First-principles data

r2SCAN+rVV10 run on isolated slab of 4 cation layers cleaved from bulk rutile TiO2 (P42/mnm) along the (110) plane, 2 by 1 cell, top and bottom faces each with 2 × (peroxidic O added) per 38 Å² cell (remark: not checked against measurements; rough) finished: triplet energy relative to the singlet = 2.9 eV
r2SCAN+rVV10 run on unsupported (101) nanosheet comprising 3 cationic layers of t-HfO2 (P42/nmc), indexing cell: 3.6 × 3.6 × 5.2 Å, adsorbates: none (remark: not checked against measurements; rough) finished: triplet energy relative to the singlet = 5.2 eV
r2SCAN+rVV10 run on isolated GaN(100) slab of 5 cation planes built from the B1 (Fm-3m) phase, bare surfaces (remark: not checked against measurements; rough) finished: triplet energy relative to the singlet = 2.8 eV